## F5 Fr2 O1 V1 [I4mm]
DFT-r2SCAN results
V/N: 21.5 Å³/atom

## Sn2PtS5Se, neutral Sn vacancy (next to 6 S) in a sheet, 27-atom cell, from the pure elements
DFT-PBEsol results
defect formation enthalpy ΔHf: 4.71 eV

## Co1 Pd1 Rh2 Sc4 [R-3m], (10-10) surface, 6.5 Å thick layer
DFT-HSE06 results
workfunction: 3.28 eV

## Sr2Pd3AlSi4 [C222], Ag substituting for Pd (5-fold site), 1 in 9
DFT-r2SCAN results
substitution energy: 1.57 eV

## Al4 Co2 Pt1 Ru1 [R-3m], (11-20) surface, 10.3 Å thick layer
DFT-r2SCAN results
specific surface energy: 2.09 J/m²

## Ag2Ga2S3Te [C2], Br substituting for S (site 1 of 2), 1 in 12
rVV10 results
remark: doubtful: it includes the strain energy of another functional's geometry
substitution energy: 0.83 eV

## Fe3 Ir1 Sc2 [R-3m], neutral iron monovacancy (V_Fe), 24-atom cell, chemical potentials of the pure elements
DFT-HSE06 results
remark: doubtful: it includes the strain energy of another functional's geometry
defect formation enthalpy ΔHf: 2.56 eV

## As2 In3 P1 [P2_1], germanium substituting for indium (Ge_In) (site 2 of 3), site fraction 1/12
DFT-HSE06 results
remark: doubtful: it includes the strain energy of another functional's geometry
substitution energy: 1.51 eV

## C1 Ge1 Si1 Sn1 [Pmm2], (010) surface, 5.6 Å thick layer
DFT-PBEsol results
remark: doubtful
workfunction: 4.57 eV

## Hf2Nb4C3 [C2/m]
mBEEF results
formation energy per atom: -0.60 eV per atom

## Ir3 Ru2 Zn1 [P4/mmm], (110) surface, 5.7 Å thick layer
r2SCAN+SOC results
workfunction: 5.08 eV

## Ba1 Ga4 Ir2 Rh1 [R-3m], cobalt substituting for iridium (Co_Ir), site fraction 1/8
DFT-r2SCAN results
DOS within ~0.4 eV of EF: 0.433 states/eV per atom

## Bi1 Zr8 [I4/mmm], neutral bismuth self-interstitial (Bi_i), 27-atom simulation cell
DFT-r2SCAN results
DOS within ~0.4 eV of EF: 1.012 states/eV per atom

## Ga1 Mn1 Rh2 [Fm-3m], (110) surface, 6.3 Å thick layer
DFT-PBEsol results
DOS within ~0.2 eV of EF: 0.849 states/eV per atom
maximum spin magnetic moment on a single atom: 3.832 Bohr magnetons

## SnTe2 (tin ditelluride) [P-3m1]
optPBE-vdW results
DOS within ~0.2 eV of EF: 0.626 states/eV per atom
average electron speed at the Fermi level: 8.241 10⁵ m/s

## Hg2Zn6S6TeSe [Pm]
Stillinger-Weber (force field) results
GH: 27.24 GPa
E_VRH: 73.77 GPa
highest Γ-point phonon frequency of the simulation cell: 453.2 1/cm
energy relative to the composition-weighted average of HgZn3S3Te and HgZn3S3Se in their R3m forms: 5.766 meV/atom
Hill-averaged Poisson ratio: 0.354
vL (polycrystal): 4.665 km s⁻¹

## Ag1 As2 Ga3 Se2 [P-4m2], aluminum substituting for gallium (Al_Ga) (next to 2 As and 2 Se), site fraction 1/12
DFT-PBEsol results
computed energy separation between the highest filled and lowest empty states: 0.000 eV

## Ag2 Ni3 Pd3 Sn4 [P2/m], neutral nickel monovacancy (V_Ni) (11-fold site), 24-atom cell, chemical potentials of the pure elements
r2SCAN+rVV10 results
remark: doubtful: it includes the strain energy of another functional's geometry
defect formation enthalpy ΔHf: 0.07 eV

## Hf1 In4 Mg3 [C2/m], zinc substituting for magnesium (Zn_Mg) (next to 4 Hf and 8 In), site fraction 1/12
DFT-HSE06 results
substitution energy: 0.07 eV

## Fe1 Rh4 Si2 [R-3m], (10-11) surface, 10.4 Å thick layer
DFT-HSE06 results
workfunction: 4.40 eV

## Cu4 O3 [I4_1/amd], germanium substituting for oxygen (Ge_O) (site 2 of 2), Ge doping level: 16.7%
DFT-r2SCAN results
lattice constant a: 5.889 Å
c: 10.06 Å
average distance from the impurity site to the 4 nearest atoms: 2.293 Å
lattice volume change on a per-atom basis: 5.230 %

## Cs1 P1 S3 [Immm], neutral cesium monovacancy (V_Cs), 40-atom simulation cell
revTPSS results
computed widest gap in the density of states around EF: 2.161 eV
computed energy separation between the highest filled and lowest empty states: 0.000 eV

## Mn1 Rh1 Te1 [F-43m], (110) surface, 10.7 Å thick layer
HSEsol results
remark: doubtful: it includes the strain energy of another functional's geometry
specific surface energy: 1.09 J/m²

## Zr3NbBi, (001) film, about 11 Å thick (on the ordered crystal's own axes), with As for the outermost Bi
DFT-r2SCAN results
DOS within ~0.2 eV of EF: 1.037 states/eV per atom